According to r2SCAN meta-GGA, a (0001) slab of rhombohedral Pd₃Cs₂ (R3̄m) has an E_vac − E_F of 1.2 eV.
At the r2SCAN+rVV10 level, monoclinic ZrMg₃Ca₆Li₂S₁₂ (C2/m) shows a formation enthalpy of -2.1 eV per atom.
According to r2SCAN meta-GGA, a (0 2 1) slab of monoclinic Ir₂AlO₆ (C2/m) has a surface formation energy of 2.0 J/m2.
According to HSE06 hybrid DFT, monoclinic SbSe₂ (C2/m) has a calculated VBM–CBM gap of 1.3 eV.
At the an optimally tuned hybrid (PBE-based) level, monoclinic Al₂Si₂O₇ (C2/c) shows a calculated difference between the minimum direct gap and the fundamental gap with the optimally tuned hybrid functional of 0.00 eV, a tuned short-range Fock exchange fraction α of 38.2 % and a spread Ω of the Wannier function used in the optimal tuning of 0.81 Å².
At the r2SCAN+rVV10 level, NbO2Br (Pnma) shows a mass density of 4.91 g/cm3, an E_compound − E_competing phases of -11 meV/atom and an E_coh per atom of 5.86 eV per atom.
At the r2SCAN meta-GGA level, tetragonal ZrScKO₄ (P4̄2₁m) shows a net magnetic moment μ of 0.0 μB/atom.
At the the study of a defect (r2SCAN, against HSE06's band edges) level, Si on P's site in Ga2Al8As5P5 (P1) shows a mid-gap defect formation energy in the most favourable chemical-potential limit of 0.88 eV.
According to r2SCAN+rVV10, orthorhombic TcCsO₄ (Pnma) has a mass density of 4.28 g/cm3, an E_compound − E_competing phases of -152 meV/atom and an E_coh per atom of 5.02 eV per atom.
At the the study of a defect (r2SCAN+rVV10, against HSE06's band edges) level, a substitutional arsenic impurity at the tellurium site (As_Te) in wurtzite BeTe (P6₃mc) shows a mid-gap defect formation energy in the most favourable chemical-potential limit of -0.31 eV.
According to r2SCAN+rVV10 with independent particles and HSE06's gap, orthorhombic Cu₂SiSe₃ (Cmc2₁) (gap: HSE06, wavelength: 589, thickness: 500) has a spread of the absorption onset energy E_onset between polarisations of 0.09 eV, an α at λ = 589 nm of 4.74 per μm, a maximum theoretical power conversion efficiency (PCE) of a solar absorber layer 500 nm thick of 24.8 % and an independent-particle electronic dielectric constant of 8.54.
At the r2SCAN+D4 level, a (1 0 0) slab of monoclinic NbTeI (C2/m) shows a surface formation energy of 0.1 J/m2.